Q: What does BLYP give for a (010)-oriented surface of CsGeBr$_2$Cl (Cm, #8) (8.0 Å thick) (remark: doubtful: it includes the strain energy of another functional's geometry)?
A: The surface energy is 0.01 J/m².